First-principles data

tetragonal Cu₃GaS₄ (I4̄2m, no. 121) by r2SCAN+rVV10 → formation enthalpy -0.51 eV/atom
tetragonal As₄Cd₂GeSi (I4̄, no. 82) by r2SCAN (remark: no self-trapped carrier was found) → self-trapping energy for holes 0.00 eV
tetragonal CdGeIn₂N₄ (I4̄2m, no. 121), start: HSE06 by G₀W₀@HSE06 → lowest direct HSE06+G0W0 bandgap 1.47 eV, excess of the smallest direct quasiparticle bandgap over the fundamental one in one-shot GW from HSE06 0.00 eV
hexagonal Al₃Ca (P6₃/mmc, no. 194) by r2SCAN → root-mean-square band velocity at E_F 5.48 10⁵ m/s, plasma frequency for light polarized along a 4.07 eV, plasma energy along the b direction 4.07 eV, plasma energy along the c direction 4.48 eV